DFT results

Ca7Sb3ON (Cmcm) | diffusion Monte Carlo on cohesion (with LDA's fixed nodes, against r2SCAN+rVV10) | change in cohesive energy on going from DFT to diffusion QMC -0.37 eV/atom